Computed values

Compound; Symmetry; System; Functional; Remark; Result
m-HfO2; -; osmium on the hafnium site, most stable configuration of each charge state; DFT-HSE06; "the supercell may bias an open shell's anisotropy; not checked against measurements"; "∂E^f/∂ε_biax, (001) plane, tensile ε > 0, q = -1, EF = VBM 10 meV/%; strain coefficient of the formation energy for uniaxial stress along [100], tension positive, charge state q = -1, EF = VBM -49 meV/%"
zircon (ZrSiO4); -; oxygen–silicon divacancy (V_{O}–V_{Si}), most stable configuration of each charge state; DFT-HSE06; "the supercell may bias an open shell's anisotropy; not checked against measurements"; "∂E^f/∂ε_biax, (001) plane, tensile ε > 0, q = -3, EF = VBM -99 meV/%; minimum ∂E_form/∂ε over orientations, uniaxial tension along [100] with lateral relaxation, charge state -3, Fermi level at Ev -54 meV/%; max ∂E_form/∂ε for [100] uniaxial stress, tension positive, maximum taken over orientations, charge state q = -3, εF = VBM -40 meV/%"
low quartz (SiO2); -; vacancy-lithium pair (V_{Si}–Li_{i}), most stable configuration of each charge state; DFT-r2SCAN; "the supercell may bias an open shell's anisotropy; not checked against measurements"; "∂E^f/∂ε_biax, (001) plane, tensile ε > 0, q = -2, EF = VBM -88 meV/%; minimum ∂E_form/∂ε over orientations, uniaxial tension along [100] with lateral relaxation, charge state -2, Fermi level at Ev -70 meV/%; max ∂E_form/∂ε for [100] uniaxial stress, tension positive, maximum taken over orientations, charge state q = -2, εF = VBM -5 meV/%"
alpha-Al2O3; -; calcium on the aluminum site, most stable configuration of each charge state; DFT-r2SCAN; "the supercell may bias an open shell's anisotropy; not checked against measurements"; "∂E^f/∂ε_biax, (001) plane, tensile ε > 0, q = +1, EF = VBM -261 meV/%; minimum ∂E_form/∂ε over orientations, uniaxial tension along [100] with lateral relaxation, charge state +1, Fermi level at Ev -105 meV/%; max ∂E_form/∂ε for [100] uniaxial stress, tension positive, maximum taken over orientations, charge state q = +1, εF = VBM -67 meV/%"
monoclinic InGaZnO4; P2/m; fluorine-nitrogen pair (F_{O}–N_{O}), ordered-cation model, ground-state structure for each q; DFT-r2SCAN; "the supercell may bias an open shell's anisotropy; not checked against measurements"; "∂E^f/∂ε_biax, (001) plane, tensile ε > 0, q = +1, EF = VBM 38 meV/%; strain coefficient of the formation energy for uniaxial stress along [100], tension positive, charge state q = +1, EF = VBM 6 meV/%"
beta-Si3N4; -; aluminum-oxygen pair (Al_{Si}–O_{i}), most stable configuration of each charge state; DFT-r2SCAN; "the supercell may bias an open shell's anisotropy; not checked against measurements"; "∂E^f/∂ε_biax, (001) plane, tensile ε > 0, q = +1, EF = VBM -175 meV/%; minimum ∂E_form/∂ε over orientations, uniaxial tension along [100] with lateral relaxation, charge state +1, Fermi level at Ev -58 meV/%; max ∂E_form/∂ε for [100] uniaxial stress, tension positive, maximum taken over orientations, charge state q = +1, εF = VBM -44 meV/%"
baddeleyite (ZrO2); -; fluorine-nitrogen pair (F_{O}–N_{O}), most stable configuration of each charge state; DFT-HSE06; "the supercell may bias an open shell's anisotropy; unreliable, as a carrier is only weakly bound; not checked against measurements"; "∂E^f/∂ε_biax, (001) plane, tensile ε > 0, q = -1, EF = VBM -97 meV/%; strain coefficient of the formation energy for uniaxial stress along [100], tension positive, charge state q = -1, EF = VBM -73 meV/%"
MgO; -; boron-boron pair (B_{Mg}–B_{Mg}), most stable configuration of each charge state; DFT-HSE06; "the supercell may bias an open shell's anisotropy; not checked against measurements"; "minimum dE_f/dε over defect orientations for biaxial tensile strain in the (001) plane, q = -1, EF at the VBM -258 meV/%; (dE_f/dε_∥)_max over orientations, (001) biaxial strain, tension positive, q = -1, EF = E_VBM 54 meV/%; minimum ∂E_form/∂ε over orientations, uniaxial tension along [110] with lateral relaxation, charge state -1, Fermi level at Ev -124 meV/%; max ∂E_form/∂ε for [110] uniaxial stress, tension positive, maximum taken over orientations, charge state q = -1, εF = VBM 116 meV/%"
monoclinic HfZrO4; Pc; chromium on the hafnium site, alloy with ordered site occupancies, energetically preferred defect structure taken separately for each charge; DD-r2SCAN; "the supercell may bias an open shell's anisotropy; not checked against measurements"; "∂E^f/∂ε_biax, (001) plane, tensile ε > 0, q = -2, EF = VBM -11 meV/%; strain coefficient of the formation energy for uniaxial stress along [100], tension positive, charge state q = -2, EF = VBM 26 meV/%"
bixbyite In2O3; -; iron on the indium site, most stable configuration of each charge state; DFT-r2SCAN; "the supercell may bias an open shell's anisotropy; not checked against measurements"; "∂E^f/∂ε_biax, (001) plane, tensile ε > 0, q = +2, EF = VBM 97 meV/%; minimum ∂E_form/∂ε over orientations, uniaxial tension along [110] with lateral relaxation, charge state +2, Fermi level at Ev 10 meV/%; max ∂E_form/∂ε for [110] uniaxial stress, tension positive, maximum taken over orientations, charge state q = +2, εF = VBM 56 meV/%"
hexagonal La2O3; -; iron on the lanthanum site, most stable configuration of each charge state; DFT-r2SCAN; "the supercell may bias an open shell's anisotropy; not checked against measurements"; "rate of change of formation energy with (001) in-plane biaxial tensile strain at charge 0 167 meV/%; strain derivative of the defect formation energy for uniaxial stress along [100] (tensile strain positive), charge state 0, minimum over defect orientations 31 meV/%; dE_f/dε for uniaxial stress ∥ [100] (ε > 0 in tension, q = 0, max. over orientations) 32 meV/%"